Crystal; Case; Method; Remark; Result
a-GaZnO (Ga:Zn = 1:2); "O atom (bonded to 1 Ga and 3 Zn; 2.89 Å from the defect) at an O vacancy (charge 0; the missing O was bonded to 1 Ga and 3 Zn; nearest metals Zn at 1.7 Å, Zn at 1.8 Å, Zn at 1.9 Å, Ga at 3.0 Å and Zn at 3.2 Å)"; r2SCAN; "such values missed their lab check; a learned potential made the glass; includes a lasting rearrangement of the glass; the sign means little, as η is near 1"; "oxygen-17 quadrupolar coupling C_Q 3.40 MHz; asymmetry parameter η of the electric field gradient tensor 0.94"
amorphous In-Zn oxide (In:Zn = 1:5); "O atom (bonded to 2 In and 2 Zn; 2.97 Å from the defect) at an O vacancy (charge +2; the missing O was bonded to 4 Zn; nearest metals Zn at 2.2 Å, Zn at 2.2 Å, Zn at 2.3 Å, Zn at 2.6 Å and In at 2.9 Å)"; HSE06 on r2SCAN geometries; "such values missed their lab check; a learned potential made the glass"; oxygen-17 quadrupolar coupling C_Q 2.15 MHz
amorphous 5:1:6 indium-gallium-zinc oxide; "O atom (neighbours Ga at 1.82 Å (which has 4 O), In at 2.07 Å (5 O), In at 2.13 Å (5 O); 3.49 Å from the defect) at an O vacancy holding one H (charge +1; as H on metal; the missing O was bonded to 2 In and 2 Zn; nearest metals Zn at 1.7 Å, In at 2.0 Å, In at 2.6 Å, Zn at 2.8 Å and Zn at 3.0 Å)"; r2SCAN; "such values missed their lab check; a learned potential made the glass"; "oxygen-17 quadrupolar coupling C_Q 3.55 MHz; asymmetry parameter η of the electric field gradient tensor 0.74"
a-InZnO (In:Zn = 1:2); O atom (bonded to 1 In and 3 Zn at 1.96 to 2.18 Å), sample 4, generated by quenching, no defect introduced; HSE06 on r2SCAN geometries; "such values missed their lab check; a learned potential made the glass"; oxygen-17 quadrupolar coupling C_Q -2.27 MHz
a-GaZnO (Ga:Zn = 2:1); O atom (bonded to 2 Ga and 1 Zn at 1.81 to 2.02 Å), sample 3, generated by quenching, no defect introduced; r2SCAN; "such values missed their lab check; a learned potential made the glass"; "oxygen-17 quadrupolar coupling C_Q 5.13 MHz; asymmetry parameter η of the electric field gradient tensor 0.21"
a-InGaO (In:Ga = 1:2); O atom (bonded to 2 In and 2 Ga at 1.90 to 2.36 Å), sample 6, generated by quenching, no defect introduced; r2SCAN; "such values missed their lab check; a learned potential made the glass"; "oxygen-17 quadrupolar coupling C_Q 2.01 MHz; asymmetry parameter η of the electric field gradient tensor 0.36"
amorphous 1:1:2 indium-gallium-zinc oxide; O atom (bonded to 1 In and 2 Ga at 1.88 to 2.16 Å), sample 8, generated by quenching, no defect introduced; r2SCAN; "such values missed their lab check; a learned potential made the glass"; "oxygen-17 quadrupolar coupling C_Q 6.50 MHz; asymmetry parameter η of the electric field gradient tensor 0.55"
a-InGaO (In:Ga = 1:5); "O atom (bonded to 3 Ga; 2.85 Å from the defect) at interstitial H (charge -1; as a hydroxyl; nearest metals Ga at 2.2 Å, Ga at 2.4 Å, In at 2.7 Å, In at 3.0 Å and Ga at 3.2 Å)"; LAK on r2SCAN geometries; "such values missed their lab check; a learned potential made the glass; metals trap two of the electrons, and in HSE06 such forms are almost never as stable as charge +1; includes a lasting rearrangement of the glass"; oxygen-17 quadrupolar coupling C_Q 4.45 MHz
amorphous 2:3:1 indium-gallium-zinc oxide; "O atom (bonded to 2 In and 1 Ga; 3.58 Å from the defect) at interstitial H (charge +1; as a hydroxyl; nearest metals Zn at 2.3 Å, Zn at 2.4 Å, Ga at 2.4 Å, Ga at 2.5 Å and In at 3.0 Å)"; r2SCAN; "such values missed their lab check; a learned potential made the glass"; "oxygen-17 quadrupolar coupling C_Q 5.43 MHz; asymmetry parameter η of the electric field gradient tensor 0.71"
a-InGaO (In:Ga = 3:1); "O atom (bonded to 3 Ga; 3.08 Å from the defect) at an O vacancy holding one H (charge +1; as H on metal; the missing O was bonded to 3 In and 1 Ga; nearest metals In at 2.1 Å, In at 2.1 Å, Ga at 2.4 Å, In at 2.6 Å and In at 3.6 Å)"; LAK on r2SCAN geometries; "such values missed their lab check; a learned potential made the glass"; oxygen-17 quadrupolar coupling C_Q 4.88 MHz
amorphous 1:4:1 indium-gallium-zinc oxide; "O atom (neighbours Ga at 1.87 Å (which has 4 O), Zn at 1.93 Å (4 O), In at 2.23 Å (6 O); 1.43 Å from the defect) at an O vacancy (charge +2; the missing O was bonded to 2 Ga and 1 Zn; nearest metals Zn at 2.0 Å, Ga at 2.3 Å, Ga at 2.6 Å, In at 3.0 Å and Ga at 3.7 Å)"; HSE06 on r2SCAN geometries; "such values missed their lab check; a learned potential made the glass; includes a lasting rearrangement of the glass"; "oxygen-17 quadrupolar coupling C_Q 5.66 MHz; asymmetry parameter η of the electric field gradient tensor 0.76"
amorphous 10:1:1 indium-gallium-zinc oxide; O atom (bonded to 4 In at 2.14 to 2.26 Å), sample 7, generated by quenching, no defect introduced; r2SCAN; "such values missed their lab check; a learned potential made the glass"; "oxygen-17 quadrupolar coupling C_Q 2.73 MHz; asymmetry parameter η of the electric field gradient tensor 0.25"
amorphous 3:2:1 indium-gallium-zinc oxide; O atom (bonded to 2 In and 1 Ga at 1.86 to 2.12 Å), sample 7, generated by quenching, no defect introduced; HSE06 on r2SCAN geometries; "such values missed their lab check; a learned potential made the glass"; oxygen-17 quadrupolar coupling C_Q 6.08 MHz
a-GaZnO (Ga:Zn = 5:1); "O atom (neighbours Ga at 1.81 Å (which has 4 O), Ga at 1.89 Å (5 O), Ga at 2.03 Å (5 O); 2.26 Å from the defect) at an O vacancy (charge +2; the missing O was bonded to 3 Ga; nearest metals Ga at 2.2 Å, Ga at 2.5 Å, Ga at 2.6 Å, Ga at 3.1 Å and Zn at 3.1 Å)"; r2SCAN; "such values missed their lab check; a learned potential made the glass"; "oxygen-17 quadrupolar coupling C_Q 4.78 MHz; asymmetry parameter η of the electric field gradient tensor 0.61"
Ga₂O₃ with an amorphous structure; "O atom (bonded to 3 Ga; 2.67 Å from the defect) at an O vacancy holding one H (charge +1; as H on metal; the missing O was bonded to 3 Ga; nearest metals Ga at 1.8 Å, Ga at 2.2 Å, Ga at 2.3 Å, Ga at 3.1 Å and Ga at 3.6 Å)"; HSE06 on r2SCAN geometries; "such values missed their lab check; a learned potential made the glass"; oxygen-17 quadrupolar coupling C_Q 5.92 MHz
a-InZnO (In:Zn = 1:3); O atom (bonded to 4 Zn at 1.92 to 2.07 Å), sample 7, generated by quenching, no defect introduced; HSE06 on r2SCAN geometries; "such values missed their lab check; a learned potential made the glass; the sign means little, as η is near 1"; oxygen-17 quadrupolar coupling C_Q -2.17 MHz